DFT results

Within DFT-r2SCAN, Sn substituting for Ni at the Σ5 (310)[001] symmetric tilt grain boundary in CsCl-type NiAl (1.29 solute atoms per nm²) (remark: not checked against measurements) is found to have a segregation energy from the same sort of site in bulk NiAl (negative if bound) at the most stable site of -1.82 eV.